r2SCAN+rVV10 gives CsPu2Cl8 (space group P4/mmm) a size of the spin moment per plutonium atom with spin-orbit interaction included of 4.22 μB and a net spin moment μS from a spin-orbit calculation of 8.69 μB per formula unit. r2SCAN+U predicts that copper manganese iridium oxide (CuMnIrO6) (space group P-1) has a size of the spin moment per copper atom with spin-orbit interaction included of 0.67 μB, a size of the spin moment per manganese atom with spin-orbit interaction included of 2.55 μB and a size of the spin moment per iridium atom with spin-orbit interaction included of 0.87 μB.